Simulation summary

orthorhombic ordered SrSn0.5Si0.5 (No. 38) by r²SCAN (remark: metallic, and in good metals electrons carry most of the heat) → B/G 1.45, longitudinal sound velocity v_L 4.29 km/s, sound velocity v_T (shear mode) 2.57 km/s, average sound velocity 2.85 km/s, Debye temperature T_D 269 K, glass limit of κ_lat 0.53 W/(m K)
orthorhombic Rb2P2S6 (No. 71) by r2SCAN+rVV10 → B/G 1.73, longitudinal sound velocity v_L 3.11 km/s, sound velocity v_T (shear mode) 1.78 km/s, average sound velocity 1.98 km/s, Debye temperature T_D 197 K, glass limit of κ_lat 0.42 W/(m K)